Computed values

PBEsol predicts that orthorhombic Ni2YLaGe4 (Amm2) (biaxial ε∥ = +1.5%, (001) plane) has a calculated band gap of 0.0 eV. PBEsol gives V5Ni (P63/mmc) a calculated band gap of 0.0 eV. PBEsol gives trigonal barium disilicide (biaxial ε∥ = +0.75%, (11-20) plane) a calculated band gap of 0.0 eV. Measurements on unstrained BaSi2 (phase not stated) find a band gap of 1.3 eV (approximate value). PBEsol gives cubic NiCr4InSe8 (F-43m) (+0.75% [001] uniaxial strain) (remark: doubtful) a calculated band gap of 0.0 eV. MS2 predicts that hexagonal hafnium nitride (P-62m) (biaxial ε∥ = -3%, (0001) plane) has a calculated band gap of 0.0 eV. As measured, unstrained HfN (Fm-3m) has a band gap of 0 eV (a metal, no gap). AM05 predicts that IrWO4 (I41md) (+1.6% uniaxial strain along [100]) has a calculated band gap of 0.0 eV. HSE06 predicts that Cu3Au-type Pt3Mn has a calculated band gap of 0.0 eV. ωB97X gives BeCu2GeTe4 (I-4) a calculated band gap of 4.8 eV.